tetragonal Ag2GaBS4 (No. 82)
functional: derived from AMSET without the carriers' screening of phonons (r²SCAN's bands fitted to HSE06's, with spin-orbit coupling), and from the phonons' Boltzmann equation (r²SCAN)
maximum p-type thermoelectric figure of merit at 600 K (κ_L scaled from 300 K): 0.91

orthorhombic Y(OH)S (No. 62)
functional: TASK
computed energy difference ΔE_g between the smallest direct and fundamental band gaps in TASK: 0.00 eV

cubic Tl2PdF6 (No. 225)
functional: r²SCAN+rVV10
atomic volume: 16.6 Å³/atom

triclinic Li2Mg2Ge5O13 (No. 2)
functional: DD-r²SCANH with spin-orbit coupling
computed band gap: 7.02 eV

orthorhombic Lu3TaO7 (No. 20), (021) surface plane
functional: r2SCAN
surface energy σ: 1.27 J/m²

monoclinic C2F6 (No. 12), (130) surface plane
functional: r²SCAN+rVV10
surface energy σ: 0.10 J/m²

trigonal Y3Ti2N4 (No. 164)
functional: rev-vdW-DF2
net magnetic moment μ: 0.00 μB/atom

orthorhombic Li3Ca2SbO6 (No. 70)
functional: r2SCAN
ε_∞ (r2SCAN): 3.21

Zr3SiN (Cmcm)
functional: r2SCAN
ρ(300 K) for 8 nm × 8 nm wire (r2SCAN, SOC-corrected where applicable): 26.7 μΩ·cm
Drude relaxation time at 300 K (r2SCAN, with any spin-orbit correction): 13.8 fs
Ziman resistivity ρ_e-ph at T = 77 K (r²SCAN plus SOC correction, if any): 3.17 μΩ·cm
unscreened plasma frequency ω_p from the r²SCAN functional: 3.32 eV
phonon-limited TCR at 300 K (r2SCAN, including any SOC correction): 0.406 % per K
resistivity along the most resistive direction divided by that along the least resistive (r²SCAN, any spin-orbit correction included): 3.73

tetragonal TlGaTe2 (No. 140)
functional: r2SCAN
bulk elastic modulus: 25 GPa

orthorhombic Hg2CdTe2S (No. 44)
functional: r²SCAN+rVV10
formation energy from the elements: -0.30 eV/atom

cubic Cu6TaNbSe8 (No. 216)
functional: r2SCAN
crystal density: 5.88 g/cc
formation energy with respect to competing phases: 0 meV atom⁻¹
crystal binding energy relative to isolated atoms: 4.23 eV/atom

cubic NaSr7 (No. 225), (331) surface plane
functional: r2SCAN
surface energy σ: 0.40 J/m²

monoclinic Al2Si2O7 (No. 15)
functional: r²SCAN+U
κ_L along a at 300 K (BTE, r2SCAN+U): 21.26 W/(m·K)
r2SCAN+U phonon thermal conductivity in the b direction at 300 K from the Boltzmann transport equation: 20.09 W/(m·K)
r²SCAN+U Boltzmann transport lattice thermal conductivity κ_lat along [001] at 300 K: 23.60 W/(m·K)
phonon thermal conductivity κ_ph in the direction where it is highest, from the Boltzmann equation with r2SCAN+U at 300 K: 24.08 W/(m·K)
mean free path at which the normalized cumulative κ_ph reaches 0.5 at 300 K in r²SCAN+U BTE calculations: 138.8 nm
κ_l,avg (300 K, isotopically pure, BTE, r²SCAN+U): 21.87 W/(m·K)

ThOs2Si2 (I4/mmm)
functional: rev-vdW-DF2
net magnetic moment μ: 0.00 μB/atom

triclinic Li5Fe3Sb2O10 (No. 1)
functional: derived from displacements and Berry phases for the dielectric response (r²SCAN+U)
lowest polar phonon frequency: 63 cm⁻¹

orthorhombic Hf3B3C (No. 63)
functional: PBEsol
formation energy from the elements: -0.96 eV/atom

BaSrHfZrO6 (F-43m), (210) surface
functional: r2SCAN
surface energy σ: 1.47 J/m²

orthorhombic LaRh5As2 (No. 71)
functional: r2SCAN
ρ_ph(300 K) along the best-conducting direction (r2SCAN, SOC-corrected where applicable): 26.54 μΩ·cm

orthorhombic Si2S (No. 63)
functional: r²SCAN+D4
computed direct gap E_g^dir: 0.22 eV

hexagonal YCuS2 (No. 194)
functional: r2SCAN
crystal density: 3.53 g/cc
formation energy with respect to competing phases: 88 meV atom⁻¹
crystal binding energy relative to isolated atoms: 5.00 eV/atom

rhombohedral BaAlBO4 (No. 146)
functional: HSE06
computed band gap: 6.05 eV

monoclinic PbCu2O2 (No. 15)
functional: r2SCAN
G-modulus: 20 GPa
elastic modulus: 53 GPa

monoclinic Zr6N5 (No. 12)
functional: anisotropic Eliashberg theory in r²SCAN
Tc within anisotropic Migdal-Eliashberg theory at the r2SCAN level: 5.0 K

orthorhombic Mg2CdS3 (No. 36)
functional: r²SCAN+rVV10
net magnetic moment μ: 0.00 μB/atom

monoclinic Bi4Sb3Te (No. 6)
functional: r2SCAN
minimum over directions of the r2SCAN phonon-limited resistivity ρ at 300 K: 67.16 μΩ·cm

tetragonal MgNiIn4 (No. 123), (113) surface plane, no spin
functional: r²SCAN+rVV10
surface energy σ: 0.78 J/m²

orthorhombic Sc5Cu2In4 (No. 55)
functional: r2SCAN
G-modulus: 44 GPa
elastic modulus: 111 GPa

rhombohedral Mg3In2S6 (No. 146), (02-21) surface plane
functional: r²SCAN+rVV10
surface energy σ: 0.71 J/m²

CuInAl4S8 (F-43m)
functional: r2SCAN
net magnetic moment μ: 0.00 μB/atom

BiGeTe3 (R-3), temperature: 600, bands: hse06, carriers: electrons, doping: 19
functional: derived from AMSET without the carriers' screening of phonons (r²SCAN's bands fitted to HSE06's, with spin-orbit coupling), and from the phonons' Boltzmann equation (r²SCAN+rVV10)
peak n-type ZT at 600 K with the lattice thermal conductivity scaled from 300 K: 0.225

orthorhombic MgPd2Si (No. 63)
functional: r2SCAN
width of the photon-energy range with indefinite permittivity: 0.00 eV
chroma: 5
lightness index L*: 80
a* value: 1
colour coordinate b*: 5
lowest of the three principal plasma energies: 4.35 eV